Computed values

monoclinic hafnium(IV) oxide, Sn–vacancy defect pair (Sn_Hf–V_O), charge +1, spin 1/2, on the O site with 3 Hf at a mean 2.08 Å, about C1 symmetry, nucleus: O with 3 Hf at 2.06 to 2.09 Å, 3.54 Å from the atom with the most spin | DFT-HSE06 (remark: this charge is never the stable one; the sign means little, as η is near 1) | ¹⁷O quadrupole coupling constant 0.85 MHz | η 0.96
α-quartz SiO2 (space group P3221), interstitial F next to interstitial H, charge -1, spin 1/2, about C1 symmetry, nucleus: O with 2 Si at 1.60 to 1.62 Å, 2.57 Å from the atom with the most spin, the higher in isotropic coupling's size of 2 such | r²SCAN on HSE06 geometries (remark: this charge is never the stable one) | ¹⁷O quadrupole coupling constant -5.01 MHz | local spin population from Voronoi analysis 0.014 electrons
theta-aluminum(III) oxide, O monovacancy (V_O), charge +1, spin 1/2, on the O site with 3 Al at a mean 1.83 Å, about Cs symmetry, nucleus: O with 4 Al at 1.77 to 1.99 Å, 1.77 Å from the atom with the most spin | r²SCAN on HSE06 geometries (remark: this charge is never the stable one) | ¹⁷O quadrupole coupling constant -1.11 MHz | local spin population from Voronoi analysis 0.017 electrons